Computed values

Tl$_{2}$NiMn$_{2}$O$_{6}$ (space group R-3, rhombohedral) by r2SCAN+U+rVV10 shifted to the HSE06 gap → RI (long-wavelength limit) 2.49, electronic part of the relative permittivity (ε$_{el}$) 6.18, index of refraction n for 589 nm light 2.73, double refraction at long wavelengths 0.095, refractive-index anisotropy at 589 nm 0.114, photon energy at which the direct absorption coefficient reaches 1 μm⁻¹ 2.49 eV
Ti3TlN (space group Pm-3m) by r²SCAN → ΔE$_{f}$ -0.86 eV per atom
Li$_{2}$HgSiTe$_{4}$ (space group I-42m, tetragonal) by r2SCAN+rVV10 → volume per atom 29.9 Å³/atom
Cs$_{4}$NaAu$_{3}$ (space group Pmm2, orthorhombic) by r²SCAN → volume per atom 45.1 Å³/atom
C10H10BrO5P (space group P-1) by r2SCAN+rVV10 → 45 component of the elastic stiffness tensor in Voigt notation -6.1 GPa, 46 component of the elastic stiffness tensor in Voigt notation -1.7 GPa, 56 component of the elastic stiffness tensor in Voigt notation 3.4 GPa
SrCeInBr$_{6}$ (space group P-31c, trigonal) by HSE → theoretical minimum vertical gap between the valence and conduction bands 3.97 eV
Sc$_{2}$(CN$_{2}$)$_{3}$ (space group C2/m, monoclinic) by r²SCAN → 44 component of the elastic stiffness tensor in Voigt notation 32.3 GPa, 55 component of the elastic stiffness tensor in Voigt notation 44.0 GPa, 66 component of the elastic stiffness tensor in Voigt notation 71.4 GPa, 15 component of the elastic stiffness tensor in Voigt notation 20.5 GPa, 25 component of the elastic stiffness tensor in Voigt notation 8.6 GPa, 35 component of the elastic stiffness tensor in Voigt notation 1.7 GPa
YScAgIn (space group F-43m, cubic) by r²SCAN → real part of the dielectric constant at a wavelength of 633 nm -0.36, absorptive part ε$_{2}$ of the complex permittivity for 633 nm light 13
Rb$_{3}$CmO$_{4}$ (space group P2/c, monoclinic) by r²SCAN → E$_{VBM}$ − E$_{VBM}$(opposite spin) 1.05 eV, energy separation between the spin-up and spin-down conduction band minima 1.98 eV
BiMgF5 (space group Immm) by r²SCAN → m*$_{DOS}$ (electrons) 2.4 m₀, N$_{c}$ at 300 K 9.2e+19 cm⁻³, energy separation between the two lowest conduction bands 2.95 eV, hole mass 2.9 m₀, effective hole mass for density of states calculations 9.3 m₀, N$_{V}$ (300 K) 7.1e+20 cm⁻³
Pd$_{8}$CuAs$_{2}$ (space group Cm, monoclinic) by r²SCAN → NN Pd–As separation 2.45 angstrom, NN Pd–Cu separation 2.55 angstrom
La$_{2}$CoInBi (space group P4/mmm, tetragonal) by r2SCAN+rVV10 → density of states at the Fermi energy including spin-orbit interaction 0.46 per eV per atom